Task: estimate the rev-vdW-DF2//r2SCAN+rVV10 result for the reaction Ge2H6(g) + Cl* → GeH3* + GeH3Cl(g) (exchange with a surface group; the two bonds swap partners) at a surface Ge atom next to Si on Cl-terminated Si(001)-(2×1) (2.36 nm² surface cell) (remark: not checked against measurements).
Answer: reactant adsorption energy (negative if bound) -0.22 eV, reaction energy ΔE, separated reactants → separated products -0.28 eV and energy change from separated reactants to products still adsorbed on the surface -0.14 eV

Q: What does r2SCAN meta-GGA give for the metal atom (of those within 4 Å) whose 1s level changes most at interstitial H (charge +1) in amorphous In-Zn oxide (In:Zn = 2:1) (remark: such values missed their lab check; a learned potential made the glass; some sites include a lasting rearrangement of the glass)?
A: The average absolute value of e²qQ/h (C_Q) for ⁶⁷Zn at 4 such sites occupied by zinc is 16.0 MHz, the ⁶⁷Zn NMR quadrupolar coupling magnitude abs(C_Q), lowest of 4 Zn sites is 11.7 MHz, the largest absolute ⁶⁷Zn NQCC (C_Q) of 4 sites with Zn in that position is 20.1 MHz and the ⁶⁷Zn NQCC (C_Q) magnitude scatter (1σ, N = 4 Zn sites) is 3.4 MHz.

Task: estimate the ωB97M-V/SMD//B3LYP-D4 result for Ga-P bond breaking by H2O in the water-solvated Ga(OH)2(H2O)-PH2 cluster model of GaP (hydrolytic cleavage in neat water with 3 additional explicit waters) (remark: this method missed its lab check; includes the metal's uptake of water; the metal may hold too few waters).
Answer: electronic complexation energy (reactant complex minus separated reactants) -62.6 kJ/mol, electronic energy of the first transition state relative to the separated reactants (H transfer) 20.5 kJ/mol, electronic energy of the intermediate relative to the separated reactants (with the bond whole and no new group other than water on the metal) -39.8 kJ/mol, electronic energy of the second saddle point (Ga-P breaking) relative to the separated-reactant asymptote -40.0 kJ/mol and ΔE_elec of the product complex vs. separated reactants -49.2 kJ/mol

Q: What does optB88-vdW//rev-vdW-DF2 give for cleavage of iodine from surface-bound Al(CH3)I2, with Al(CH3)I and I both staying adsorbed, on Al3Ti(110) terminated by aluminum (remark: this method puts whole depositions too far uphill)?
A: The reaction energy with each species adsorbed separately is 0.04 eV.

Task: estimate the ωB97X-D3(BJ) result for gaseous Mo(allyl)(CO)2⁻ (singlet, anion of: (allyl)dicarbonylmolybdenum).
Answer: shortest central atom–ligand distance d(Mo–C) 1.866 Å, longest Mo–C distance from the central atom to a ligand 2.294 Å, carbon–molybdenum–carbon angle 83 °, smallest C-Mo-allyl angle 103 degrees and largest C-Mo-allyl angle 126 degrees

Task: estimate the HISS result for V_O near the a-ZrO2/a-Al2O3 interface (4.1 Å into a-ZrO2 from interface 2, 3 Zr neighbors, EF = E_VBM(a-ZrO2), O2 molecule reference) (remark: one site in one model; not converged with the cell's size; a lower structure may be missing; not checked against measurements).
Answer: formation energy, charge state +2 -3.78 eV

Q: What does HISS give for Al on Zn's site near the interface of amorphous Al2O3 on amorphous InGaZn4O7 (2.3 Å into the amorphous InGaZn4O7 from interface 1) (remark: one site in one model; shallow levels aren't counted)?
A: The thermodynamically stable charge state for all Fermi levels in the gap of amorphous InGaZn4O7 is 1 e.

Task: estimate the r2SCAN meta-GGA result for a free-standing (10-10) nanofilm (thickness 0.84 nm) of molybdenum monophosphide [P-6m2, no. 187] (6 atomic layers thick, inequivalent surfaces, P-terminated top covered by an ordered nitrogen overlayer at 9.7 atoms nm⁻²) (remark: not checked against measurements; the adsorbed layer is unstable against desorbing as molecules).
Answer: E_ads per N atom (vs. ½ N2, negative = exothermic, ZPE excluded) 0.99 eV

Q: What does B2GP-PLYP-D3(BJ)//ωB97X-D3(BJ) give for dissociative electron capture by gaseous IrBr3 to give IrBr2 + Br⁻ (remark: not checked against measurements)?
A: The 0 K thermochemical limit for the reaction is -1.06 eV.

Task: estimate the a collision-limit estimate on PBE0-D3(BJ) result for the gas-phase reaction MoCl4(thf)2 → MoCl4(thf) + THF (thf: tetrahydrofuran) (remark: not checked against measurements; at the collision or kT/h limit).
Answer: log₁₀ of the upper-bound high-pressure-limit rate coefficient in s⁻¹ at 200 °C 13.0

Q: What does binary-encounter-Bethe (BEB) theory on Hartree-Fock orbitals with an ωB97M-V threshold give for gaseous HfCl4(SMe2) (name: tetrachloro(dimethyl sulfide)hafnium) (remark: not checked against measurements; Hartree-Fock's electronic state may differ from DFT's)?
A: The total electron-impact ionization cross section at the peak is 24.2 Å² and the position of the maximum in the electron ionisation cross-section is 72 eV.

Task: estimate the r2SCAN+rVV10 result for polar orthorhombic (Pca21) HfO2 with Y on 6.25% of the cation sites and F on 3.12% of the anion sites (stress-free, one quasi-random Hf30Y2O62F2 cell).
Answer: average low-frequency dielectric constant at constant strain 20.6, long-axis (a) static dielectric constant, strain-clamped 18.4, ε22(0), electronic plus ionic, at fixed strain 22.0 and static k value along the polar c axis at fixed strain 21.4

Q: What does r2SCAN meta-GGA give for Si replacing Ga (Si_{Ga}) in CuAu-I ordered In0.5Ga0.5As (In and Ga in alternate (001) planes (the real alloy is mostly random), charge +1, atom: Ga with 4 As at 2.47 to 2.53 Å, 4.1 Å from the defect)?
A: The net Bader charge on Ga in the ground state is 0.68 e and the Δq_Bader(Ga) relative to the pristine bulk is 0.00 e.

Task: estimate the r2SCAN meta-GGA result for Si at the Σ9 (221)[1-10] symmetric tilt grain boundary in fcc Cu (substituting for Cu 0.5 Å from the boundary plane, one solute atom per 0.77 nm²) (remark: this method missed its lab check).
Answer: segregation energy ΔE_seg from a bulk Cu substitutional site (negative if bound) -0.22 eV

Task: estimate the r2SCAN+rVV10//rev-vdW-DF2 result for the reaction Ru(Cp)* + H* → Ru* + CpH* on Al-terminated RuAl(100) (remark: the same calculation in rev-vdW-DF2 missed its lab check; the path may rise further; only an estimate, as no saddle converged).
Answer: reaction barrier referenced to the separately adsorbed reactants 2.40 eV

Task: estimate the LAK + Landauer transport result for W guest atoms at the symmetric (20-21)[1-210] tilt boundary of hcp Ru (on Ru sites, solute coverage 4.18 atoms/nm²) (remark: the same calculation in r2SCAN missed its lab check on pure metals' clean boundaries; may not be converged).
Answer: change in specific resistance relative to the clean grain boundary 0.089 fΩ m², resistance–area product (RA) 0.555 fΩ m², mean electron reflection probability 45.5 % and specific Landauer conductance (per unit area) 0.8195 ×10¹⁵ S/m²

Q: What does transition-state theory on r2SCAN-D4//PBE0-D3(BJ) with Lindemann falloff give for the gas-phase reaction SiH2F2 → SiF2 + H2 (remark: the same calculation in ωB97M-V missed its lab check on main-group rates)?
A: The log10(k_uni/s⁻¹) at 300 °C, 100 Pa N2 buffer gas is -17.4.

Task: estimate the RPBE//rev-vdW-DF2 result for the reaction 3 Rh(CH2CHCH2)3(g) + 4/3 Si3H8(g) → Rh3Si4(s) + 9 CH3CHCH2(g) + 5/6 H2(g) (remark: this method missed its lab check, putting depositions too far uphill).
Answer: ΔE_elec of reaction -12.25 eV, Gibbs reaction energy at 200 °C, all gases at 1 bar each -16.09 eV, Gibbs reaction energy at 300 °C, all gases at 1 bar each -16.97 eV and Gibbs reaction energy at 400 °C, all gases at 1 bar each -17.83 eV

Task: estimate the r2SCAN+rVV10//rev-vdW-DF2 result for CHCHCHC(a) → CCHCHC(a) + H(a) on NiAl(110)-Al/Ni (remark: the same calculation in rev-vdW-DF2 missed its lab check).
Answer: ETS − EIS, with the adsorbed reactant as initial state 0.76 eV

Task: estimate the B3LYP-D4/C-PCM result for the aqueous cleavage of the Hf-O bond of Hf(OH)3-OHf(OH)3 (a cluster model of HfO2) by OH⁻ (2 further explicit waters, etchant at 1 mol/L, hydrolysis) (remark: this method missed its lab check; the metal has fewer neighbors than in many solids, so may react far more easily than its film; the metal may hold too few waters; ωB97M-V's barriers on metals are below measured ones; forms with a further bridge, which can be much lower, were left out).
Answer: free energy difference at 25 °C between the two points that fix the ωB97M-V barrier (upper minus lower) 47.1 kJ/mol

Q: What does HSE06 on r2SCAN geometries give for a Ga atom (neighbours O at 1.86, 1.88 and 1.88 Å; H at 1.57 Å; nearest metal Zn at 2.96 Å; 1.57 Å from the defect) at an O vacancy holding one H (charge 0; as H on metal; the missing O was bonded to 2 Ga and 2 Zn; nearest metals Ga at 1.7 Å, Zn at 2.5 Å, Ga at 2.9 Å, In at 3.3 Å and Zn at 3.5 Å) in reduced-density amorphous InGaZnO4 (ρ = 5.24 g cm⁻³) (remark: a learned potential made the glass; this form is never the stable one in HSE06)?
A: The spin-up minus spin-down s-electron count in the atomic PAW sphere is 0.003 electrons, the p component of the local spin magnetization in the PAW sphere is 0.004 electrons and the on-site d spin population (PAW sphere) is 0.001 electrons.

Task: estimate the B2GP-PLYP-D3(BJ)//ωB97X-D3(BJ) result for the gas-phase dissociative ionization e⁻ + ZnH(NEtMe) → ZnH + NEtMe⁺ (rearranged) + 2 e⁻ (remark: not checked against measurements).
Answer: 0 K thermochemical limit for the reaction 8.21 eV

Q: What does scalar-relativistic r2SCAN give for the Sr + Ba system (two neutral atoms in free space) (lowest-energy state found, zero impact parameter, as a function of c.m. collision energy) (remark: not checked against measurements)?
A: The distance of closest approach r0 at E = 1000 eV is 0.704 Å and the distance of closest approach r0 at E = 3000 eV is 0.499 Å.

Task: estimate the LAK ΔSCF on r2SCAN geometries result for a Ti atom (bonded to 6 N at 2.10 to 2.14 Å; 4.2 Å into the electrode from the electrode's outer plane) in a stack of amorphous SiO2 between TiN(001) electrodes with 1.7 more O per nm² (remark: atoms' shifts narrowly missed their lab check; one small model of the interface).
Answer: XPS binding energy of Ti 2p3/2 with respect to the Fermi level, calibrated to a single experimental line 454.96 eV and Ti 2p chemical shift from the mean binding energy in the electrode interior -0.01 eV